## TaSiAs (No. 62), H interstitial (H_{i})
r²SCAN results
change of the cell's net moment with one H atom added: 0.00 μB

## NbW (No. 221), H interstitial (H_{i})
r²SCAN results
change of the cell's net moment with one H atom added: 0.00 μB

## fluorite-type purple plague, H interstitial (H_{i})
revTPSS results
change of the cell's net moment with one H atom added: 0.00 μB

## Fe10Si6B (No. 162), H interstitial (H_{i})
r²SCAN results
change of the cell's net moment with one H atom added: -1.23 μB
net moment lost on adding one H atom: 1.23 μB

## TiTaC2 (No. 141), H interstitial (H_{i})
r²SCAN results
change of the cell's net moment with one H atom added: 0.00 μB

## Ta7B2C6 (No. 164), H interstitial (H_{i})
revTPSS results
change of the cell's net moment with one H atom added: 0.00 μB

## NiIr3Si4 (Pm), interstitial H
r²SCAN results
change of the cell's net moment with one H atom added: 0.00 μB

## Ti2Ge3As (Cmcm), interstitial H
r²SCAN results
change of the cell's net moment with one H atom added: 0.00 μB